DFT results

Formula	Space group	Case	Method	d_min(Cd–Te) at peak stress (neighbor pairs of the unstrained lattice) [Å]	Maximum Cd–Te bond length at peak stress (bonds as defined in the unstrained crystal) [Å]
CdTe	F-43m	in tension along [210], other stresses relaxed	DFT-r2SCAN	2.82	3.06